At the r²SCAN+rVV10 level, the band of the Al-Cl stretch of Cl bonded to Al (one mode per cell) at the reacting site before the step MoCl4* → MoCl3* + Cl* (earlier: MoCl5 dissociates at its bond to Cl) on bare Al(111) surface (cell covering 1.1 square nanometres) (remark: not checked against measurements) shows an absolute IR intensity A per cell (E-field perpendicular to the surface) of 11 km/mol.
According to LAK on r²SCAN geometries, an O atom (bonded to 2 In and 1 Ga; 3.29 Å from the defect) at an O vacancy holding two H (charge +2; as one H on metal and a hydroxyl; the missing O was bonded to 2 In and 1 Ga; nearest metals Ga at 1.9 Å, In at 2.2 Å, In at 2.2 Å, In at 3.4 Å and In at 3.7 Å) in amorphous In-Ga mixed oxide with a molar In-to-Ga ratio of 2:1 (remark: such values missed their lab check; a learned potential made the glass) has an oxygen-17 quadrupolar coupling C_Q of -4.41 MHz.
According to HSE06 on r²SCAN geometries, a Zn atom (bonded to 4 O; 3.87 Å from the defect) at interstitial H (charge -1; as H on metal; nearest metals Zn at 1.6 Å, Zn at 1.7 Å, Zn at 2.9 Å, Zn at 3.1 Å and Ga at 3.2 Å) in amorphous Ga-Zn mixed oxide with a molar Ga-to-Zn ratio of 1:2 (remark: such values missed their lab check; a learned potential made the glass; usually not the lowest form at this charge) has a QCC C_Q for Zn-67 of 25.2 MHz.
According to r²SCAN+rVV10 on rescaled r²SCAN geometries, the V_C–Cl complex in molybdenum hemicarbide in Pbcn, no. 60 (Cl adjacent to 6 Mo) (remark: not checked against measurements; the lowest interstitial has a host atom off its site, which may take a high barrier to reach; in the undisturbed crystal it would dissolve less, bind to vacancies more strongly and perhaps move faster) has a binding energy of interstitial chlorine to the vacancy excluding ZPE (positive for attraction) of 1.45 eV and a trapping energy of interstitial chlorine at the vacancy (positive if trapping is favourable, including r2SCAN zero-point energy) of 1.45 eV.
According to RPBE on rescaled r²SCAN geometries, a freestanding (111) thin film (t = 0.38 nm) of tantalum(III) nitride in Fm-3m, no. 225 (thickness 3 atomic layers, two Ta-terminated surfaces, T = 300 K, I ∥ [1-21]) (remark: not checked against measurements) has a ballistic conductance per unit width G/W of 5.40 G₀/nm, an area-normalized ballistic conductance of 1.09 ×10¹⁵ S/m², a conductance per unit cross section relative to bulk in the ballistic limit of 0.670 and a conductivity relative to bulk at the same constant relaxation time of 0.425.
According to harmonic transition-state theory on rev-vdW-DF2, the reaction Co(tmeda)Cl2* → Co(CH3N(CH3)CH2CHN(CH3)CH3)Cl2* + H* on Si-terminated CoSi2(111) precovered with 8.1 H per nm² (1.49 nm² cell, tmeda: tetramethylethylenediamine) (remark: this method missed its lab check on clean surfaces' barriers; an adsorbed state may be short-lived; it may split as it lands; the layer has a lower arrangement that the search missed; the barrier may be too low, as DFT didn't follow the whole path; may be too fast, as any rise to the separated fragments isn't counted) has a lg(k_fwd/s⁻¹) at 200 °C of -3.9, a lg(k_fwd/s⁻¹) at 300 °C of -0.7 and a lg(k_fwd/s⁻¹) at 400 °C of 1.6.
According to r²SCAN on HSE06 geometries, Sc on Ga's site next to Zn on Ga's site in wurtzite GaN in P63mc (charge 0, spin 1/2, about Cs symmetry, nucleus: N with 2 Ga at 1.91 Å, 1 Zn at 1.97 Å and 1 Sc at 2.06 Å, 3.25 Å from the atom with the most spin) has a ¹⁴N NQCC of -1.29 MHz and a Voronoi spin population of the atom of 0.078 electrons.
At the HSE level, a complex of a zirconium substitutional on silicon and a missing silicon atom in α-quartz silicon(IV) oxide (net spin moment: 1 μB for charge -1, 0 μB for charge -2) (remark: the same atoms are lower as another defect; it has rearranged away from the named sites) shows a ΔQ (-1/-2) of 3.20 amu^½ Å and a largest shift in atomic position between the relaxed -1 and -2 charge states of 0.25 angstrom.
According to PBEsol ΔSCF on r²SCAN+rVV10 geometries, an O atom (in C4H13HfN2O; bonded to H and Hf; accepting 2 H bonds from O) of the adsorbed product of the step O-Hf(NMe2)3* + H2O → O-Hf(NMe2)2(OH)* + HNMe2 (earlier: Hf(NMe2)4 binds at O-H and loses NMe2 as HNMe2) on amorphous HfO2 with 6.7 OH per nm² (coverage 0.84 per nm²) (remark: its lab check passed, but had no case like this; one small patch, and a learned potential made the glass; the product may have lower forms) has an O 1s BE (vs. E_vac of the adsorbate-free surface, one-point calibration to experiment) of 536.09 eV and an oxygen 1s core-electron binding energy shift (ΔCEBE) from the same level in the substrate of 1.58 eV.
According to RPBE//rev-vdW-DF2, the reaction Rh(CH2CHCHCH2)(Cp)* → Rh(Cp)* + CH2CHCHCH2* on Rh(111) precovered with 7.6 CO per nm² (1.57 nm² cell) (remark: an adsorbate's ring lies on the surface, and has nearly left its metal; a lower path may have been missed; DFT didn't follow the whole path; the reactant is unbound in this method, so this means little) has an Ea from the adsorbed reactant of 1.08 eV.
At the r²SCAN+rVV10 level, intralayer interstitial B in free-standing monolayer PtSe2 (1T phase) shows a lowest-energy charge state for a mid-gap Fermi level of 0.00 e.
According to HISS, a hafnium substitutional on magnesium in magnesium monoxide in Fm-3m, no. 225 (net spin moment: 1 μB for charge +1, 2 μB for charge 0) (remark: such values missed their lab check) has a vertical excitation energy from the defect level to the CBM, initial charge state 0 of 2.01 eV and a vertical emission energy for radiative capture of a hole by the defect in charge state 0 of 5.80 eV.
According to PBEsol on HSE06 geometries, a complex of a silicon substitutional on boron and a missing nitrogen atom in cubic boron nitride (charge +1, spin 1/2, about Cs symmetry, nucleus: B with 4 N at 1.56 to 1.57 Å, 2.49 Å from the atom with the most spin, mean of 2 alike) has an isotropic ¹¹B hyperfine coupling constant of 7.84 MHz, a ¹¹B anisotropic hyperfine constant b (A∥ = a + 2b) of 1.33 MHz, an e²qQ/h for ¹¹B of 0.23 MHz and a Voronoi spin population of the atom of 0.011 electrons.
At the r²SCAN+rVV10 level, the etch step (*Ge)(*GeF)(*Si)SiF + F(g) → (*Ge)(*GeF)SiF2 + *Si• (F• breaking the Si-Si back bond) on F-terminated Si0.5Ge0.5(100)-(2×1) surface with one F per dimer atom (initial bond lengths at one Si site: Si–F 1.59 Å, Si–Si 2.36 Å, Si–Ge 2.39 and 2.47 Å, cell area 1.22 nm²) (remark: this method missed its lab check on barriers; a barrierless path may exist; its electronic state is in doubt; one random arrangement of the alloy; semilocal DFT tends to lower or remove radicals' barriers; the etchant has already bound at the start; the saddle may be that of another motion) shows an activation energy from the initial state of 0.28 eV and a ΔETS (relative to the separated reactants) of -2.84 eV.
At the LAK on r²SCAN geometries level, a Ga atom (bonded to 5 O at 1.83 to 2.06 Å) in amorphous InGaZnO_x (In/Ga/Zn molar ratio 2/3/1) (defect-free, melt-quenched sample 3) (remark: such values missed their lab check; a learned potential made the glass) shows a quadrupole interaction constant C_Q of the ⁷¹Ga nucleus of 8.4 MHz.
According to HSE, an interstitial ruthenium atom in zircon (ZrSiO4) (using elemental reference phases for the atomic chemical potentials) (remark: a lower state may be missing; a hybrid suits this metal reservoir poorly; not checked against measurements) has an E_form (EF at midgap) of 4.23 eV, a defect charge state q (EF at midgap) of 2 e, a defect formation energy at the valence band maximum (q = +4) of -4.52 eV, a defect formation energy at the valence band maximum (q = +3) of -4.04 eV, a defect formation energy at the valence band maximum (q = +2) of -2.23 eV and a defect formation energy at the valence band maximum (q = +1) of 1.80 eV.